Sr$_2$Pd$_3$Au in R$\bar{3}$m
functional: r2SCAN
reflectivity (450 nm): 49 %
reflectivity (550 nm): 59 %
reflectivity (633 nm): 58 %
reflectivity (650 nm): 57 %

K$_2$CaSnSe$_4$ in I$\bar{4}$2m
functional: r2SCAN+rVV10
formation energy from the elements: -1.3 eV atom⁻¹

CaAu$_4$ZnAl$_2$ in R$\bar{3}$m
functional: r2SCAN
⟨q$_{Bader}$⟩(Ca): 1.46 e
⟨q$_{Bader}$⟩(Au): -1.36 e
⟨q$_{Bader}$⟩(Zn): 0.63 e
⟨q$_{Bader}$⟩(Al): 1.68 e

Na$_3$Cd$_2$CoO$_6$ in C2/m
functional: r2SCAN+U shifted to the HSE06 gap
static refractive index n(0): 4.55
high-frequency dielectric constant ε$_∞$: 20.7
RI at 589 nm: 1.99
double refraction at long wavelengths: 4.151
birefringence at 589 nm: 1.416
E$_{onset}$ (direct absorption, α = 1/μm): 0.61 eV

Na$_5$Fe$_3$F$_{14}$ in P4/mnc
functional: r2SCAN+U
average volume of sodium atoms by Bader partitioning: 8.8 Å3
average volume of iron atoms by Bader partitioning: 7.1 Å3
average volume of fluorine atoms by Bader partitioning: 15.0 Å3

Zn2MnN3 in Cmc21
functional: r2SCAN
principal component of the electric field gradient at the zinc site: 1.72 ×10²¹ V/m²
electric field gradient asymmetry η at the zinc nucleus: 0.51
unsigned quadrupole coupling constant (QCC) of Zn: 5.08 MHz
highest pure quadrupole resonance frequency of zinc: 1.46 MHz
principal component of the electric field gradient at the manganese site: 2.62 ×10²¹ V/m²
electric field gradient asymmetry η at the manganese nucleus: 0.18

NiIr$_2$Pd in R$\bar{3}$m
functional: r2SCAN
unscreened intraband plasma energy: 7.22 eV
minimum principal-axis bare plasma energy ħω_p,min: 6.50 eV
Q$_{LSP}$ (−ε′/ε″) at 633 nm: 1.0
solar absorptivity of the opaque material: 20 %
daylight transmission at 10 nm thickness: 16 %
spectral extent of optical hyperbolicity: 0.00 eV

Ca$_3$PdN in Pm$\bar{3}$m
functional: r2SCAN
modulus of elasticity in shear: 33.4 GPa
Young modulus: 84.5 GPa
Poisson's coefficient ν: 0.27
density: 3.67 g cm⁻³
bulk modulus: 60.1 GPa
universal elastic anisotropy index: 0.39

ScSeS in P2$_1$
functional: r2SCAN
density: 4.13 g cm⁻³

HfGa$_7$ in Fm$\bar{3}$m
functional: r2SCAN
Drude plasma energy ħΩ_p: 6.79 eV
r.m.s. Fermi speed: 9.55 ×10⁵ m/s
ρλ: 11.3 ×10⁻¹⁶ Ω m²

Ca$_2$PdPt$_3$ in R$\bar{3}$m
functional: r2SCAN
colour parameter L*: 80
CIELAB red-green coordinate a*: 3
b* coordinate in CIELAB colour space: 6
chroma (C*$_{ab}$): 6

CuAu2Zn in I-4m2
functional: r2SCAN
ρλ product along the least favorable axis: 9.22 ×10⁻¹⁶ Ω m²

LiScTiO$_4$ in Imma
functional: r2SCAN
electron band mass: 1.20 m0

BiRuO$_4$ in C2/c
functional: r2SCAN
O 2p orbital occupancy per atom: 4.9
centroid of the occupied O 2p PDOS (E$_{VBM}$ = 0): -3.67 eV

NaFeSe$_2$ in C2/c
functional: r2SCAN
formation energy from the elements: -0.8 eV atom⁻¹

Mg4RhPtGe2 in P-6m2
functional: r2SCAN
N(E$_F$): 0.17 per eV per atom